IrNbP (space group Pnma, #62); r²SCAN; electronic density of states at the Fermi level N(EF): 0.32 per eV per atom
TaRhAuZn (space group P4mm); r²SCAN; electronic density of states at the Fermi level N(EF): 0.41 per eV per atom